Calculated properties

Compound & System & Theory & Remark & ε(+2/+1) − E$_{VBM}$, ZnO [eV] & Distance below the ZnO CBM of the Fermi level at which charge states +2 and +1 have equal formation energy [eV] & (+2/+1) charge transition level above the VBM of amorphous Al$_{2}$O$_{3}$ [eV] & Trap depth below the conduction band of amorphous Al$_{2}$O$_{3}$, +2/+1 transition [eV] \\
\hline
V_O near the amorphous-Al$_{2}$O$_{3}$/ZnO(11-20) interface & depth in ZnO = 0.6 Å relative to interface 2, first-shell neighbours 1×Al, 3×Zn & HSE & one site in one model; one charge is only metastable; this method missed its lab check & 2.73 & -0.21 & 3.33 & 2.10 \\